Simulation summary

Compound, Symmetry, Theory, Remark, Mixing enthalpy with respect to Fm-3m Cs2InBiI6 and Fm-3m Rb2InBiI6 [meV atom⁻¹]
CsRbInBiI6, F-43m, HSE06 hybrid DFT, doubtful: the cell and its end members may not have kept one structure, 0.065